Simulation summary

* Ta2Os (P-3m1): hybrid DFT (HSE06) K0 282 GPa
* Zn4S2SeTe (I-42m): Stillinger-Weber (force field) elastic stiffness coefficient c44 41.64 GPa, Voigt-Reuss-Hill Poisson ratio ν_VRH 0.313, longitudinal acoustic velocity (polycrystalline average) 5.140 km s⁻¹, transverse sound velocity vt of the polycrystalline aggregate 2.681 km s⁻¹, Debye temperature from elastic constants 314.8 K
* orthorhombic PdAgO₂ (Pmmm): DFT-PBEsol density of states within about 0.2 eV of the Fermi energy 0.425 states/eV per atom, Fermi velocity averaged over the Fermi surface 3.322 10⁵ m/s, G_Hill 21.66 GPa, Young's modulus (Voigt–Reuss–Hill average) 61.79 GPa, Voigt-Reuss-Hill Poisson ratio ν_VRH 0.426, longitudinal acoustic velocity (polycrystalline average) 4.696 km s⁻¹
* tetragonal MgCdTe₂ (P4/mmm): WC volume 27 Å3/atom